First-principles data

formula & symmetry & system & method & remark & result \\
\hline
Ti5Si3 & P6_3/mcm, No. 193 & interstitial sulfur diffusion, in the fastest direction, along [001] & r²SCAN + harmonic transition-state theory & not checked against measurements; a lower path may have been missed & log₁₀ D (D in m²/s) at 100 °C -51.9; log₁₀ D (D in m²/s) at 400 °C -31.6; log₁₀ D (D in m²/s) at 800 °C -22.1; activation energy for diffusion from the Arrhenius slope at 400 °C 3.38 eV; log₁₀ of the diffusivity prefactor in m²/s at 400 °C -6.3 \\
NiSi2 & Fm-3m & O migration by the interstitial mechanism & r²SCAN + harmonic transition-state theory & not checked against measurements & log₁₀ D (D in m²/s) at 100 °C -19.3; log₁₀ D (D in m²/s) at 400 °C -13.7; log₁₀ D (D in m²/s) at 800 °C -11.0; activation energy for diffusion from the Arrhenius slope at 400 °C 0.95 eV; log₁₀ of the diffusivity prefactor in m²/s at 400 °C -6.6 \\
AlTi & P4/mmm, No. 123 & interstitial chlorine diffusion, in the fastest direction, along [001] & PBEsol + harmonic transition-state theory on rescaled r²SCAN geometries and vibrations & not checked against measurements; run without spin, though r2SCAN would give the crystal moments; most of the impurity would be trapped at vacancies, so a measured diffusivity would be lower & log₁₀ D (D in m²/s) at 100 °C -28.8; log₁₀ D (D in m²/s) at 400 °C -18.5; log₁₀ D (D in m²/s) at 800 °C -13.7; activation energy for diffusion from the Arrhenius slope at 400 °C 1.72 eV; log₁₀ of the diffusivity prefactor in m²/s at 400 °C -5.6 \\
ZrB2 & P6/mmm & Cl migration by the interstitial mechanism, in the fastest direction, along [001] & r²SCAN + harmonic transition-state theory & not checked against measurements; most of the impurity would be trapped at vacancies, so a measured diffusivity would be lower & log₁₀ D (D in m²/s) at 100 °C -21.6; log₁₀ D (D in m²/s) at 400 °C -14.8; log₁₀ D (D in m²/s) at 800 °C -11.7; activation energy for diffusion from the Arrhenius slope at 400 °C 1.12 eV; log₁₀ of the diffusivity prefactor in m²/s at 400 °C -6.4 \\
Mo3Si & Pm-3n & P migration by the interstitial mechanism & r²SCAN+rVV10 + harmonic transition-state theory on rescaled r²SCAN geometries and vibrations & not checked against measurements; most of the impurity would be trapped at vacancies, so a measured diffusivity would be lower & log₁₀ D (D in m²/s) at 100 °C -8.8; log₁₀ D (D in m²/s) at 400 °C -8.1; log₁₀ D (D in m²/s) at 800 °C -7.9; activation energy for diffusion from the Arrhenius slope at 400 °C 0.10 eV; log₁₀ of the diffusivity prefactor in m²/s at 400 °C -7.4 \\
V2N & P-31m, No. 162 & interstitial boron diffusion, in the fastest direction, within the (001) plane & r²SCAN+rVV10 + harmonic transition-state theory on rescaled r²SCAN geometries and vibrations & not checked against measurements; the lowest interstitial has a host atom off its site, which may take a high barrier to reach; in the undisturbed crystal it would dissolve less, bind to vacancies more strongly and perhaps move faster; one saddle of the network is mostly a move of host atoms, with an assumed prefactor & log₁₀ D (D in m²/s) at 100 °C -38.6; log₁₀ D (D in m²/s) at 400 °C -24.2; log₁₀ D (D in m²/s) at 800 °C -17.6; activation energy for diffusion from the Arrhenius slope at 400 °C 2.39 eV; log₁₀ of the diffusivity prefactor in m²/s at 400 °C -6.3 \\
additional He atom in a-TiN & - & mean over cells, no tunneling & RPBE + harmonic transition-state theory on rescaled r²SCAN geometries and vibrations & not checked against measurements; for H in metallic glasses such barriers are mostly above the measured ones; a learned potential made the glass; may be off by several orders of magnitude & log₁₀(D/m² s⁻¹) at 25 °C -41.8; log₁₀(D/m² s⁻¹) at 100 °C -34.8; log₁₀(D/m² s⁻¹) at 400 °C -22.3 \\
TiSi2 & Cmcm, No. 63 & interstitial chlorine diffusion, on the way Cl takes a site of Si and pushes that atom out, in the slowest direction, along [010] & PBEsol + harmonic transition-state theory on rescaled r²SCAN geometries and vibrations & not checked against measurements; one hop wasn't confirmed by a DFT saddle, so a barrier may be higher; most of the impurity would be trapped at vacancies, so a measured diffusivity would be lower; reaching this path from the most stable site may cost more & log₁₀ D (D in m²/s) at 100 °C -27.2; log₁₀ D (D in m²/s) at 400 °C -17.5; log₁₀ D (D in m²/s) at 800 °C -13.1; activation energy for diffusion from the Arrhenius slope at 400 °C 1.60 eV; log₁₀ of the diffusivity prefactor in m²/s at 400 °C -5.6 \\